Simulation summary

RPBE on rescaled r²SCAN geometries predicts that a freestanding 0.78-nm-diameter nanowire oriented along the [110] direction of cubic scandium trialuminide (Pm-3m, cubic) (16 atoms per repeat, as Al12Sc4) (remark: functionals differ widely on its moments; its moments gain little, and may vanish with more k-points) has a N(E_F) of 1.04 states/(eV atom). LDA on PBEsol geometries predicts that C atoms dispersed at random in the lattice interstices of cubic nickel disilicide (Fm-3m, cubic) (5.8 per 100 lattice sites) (remark: many defects may have changed form on relaxing; not fully relaxed) has a N(E_F) of 0.27 states/(eV atom). PBEsol + non-self-consistent spin-orbit coupling on rescaled r²SCAN geometries predicts that a substrate-free layer, 0.75 nm thick, parallel to the (111) plane of cubic Mo3Al (Pm-3n, cubic) (11 atomic layers, both faces Al-terminated) has a N(E_F) of 0.838 states/(eV atom). LDA on PBEsol geometries predicts that randomly placed interstitial O atoms in Al3Nb (I4/mmm) (D022 structure, 3.1 per 100 lattice sites) has a N(E_F) of 0.12 states/(eV atom). LDA on PBEsol geometries gives Cl randomly substituted for N in cubic tantalum(III) nitride (Fm-3m, cubic) (2.9 per 100 lattice sites, or 6% of the N sites) (remark: the perfect host distorts too) a N(E_F) of 0.33 states/(eV atom). r²SCAN on PBEsol geometries gives C atoms dispersed at random in the lattice interstices of orthorhombic titanium disilicide (Fddd, orthorhombic) (6.2 per 100 lattice sites) (remark: a cell changed shape, which a film might not allow) a N(E_F) of 0.28 states/(eV atom). DFT-r2SCAN gives a substrate-free layer, 1.84 nm thick, parallel to the (110) plane of tetragonal copper dialuminide (I4/mcm, tetragonal) (17 atomic layers, both faces Al-terminated and cut 1.35 Å above the next Al layer, with 4.9 H atoms/nm² adsorbed in an ordered layer on the top face) a density of states at the Fermi energy per conductor atom of 0.315 states/(eV atom). RPBE on rescaled r²SCAN geometries gives a free-standing 1.05 nm thick (110) film of RhAl (Pm-3m) (5 atomic layers, with 8 N atoms/nm² adsorbed in an ordered layer on the top face) (remark: functionals differ widely on its moments) a density of states at the Fermi energy per conductor atom of 0.417 states/(eV atom).